First-principles data

Task: estimate the rev-vdW-DF2 result for adsorbed PF3 on Rh(111) with preadsorbed P at 6.0 atoms/nm² (1.01 nm² cell).
Answer: q_ads (Bader) 0.04 e, adsorption-induced work function shift Δφ 0.07 eV and highest harmonic vibrational frequency of the adsorbate 808 cm^-1